DFT results

## near-interface O vacancy in SiO₂/Si₃N₄, 0.2 Å into the amorphous SiO2 from interface 2, at a site bonded to 2 Si
TASK results
remark: one site in one model; shallow levels aren't counted
only stable charge state within the gap of amorphous Si₃N₄: 0.00 e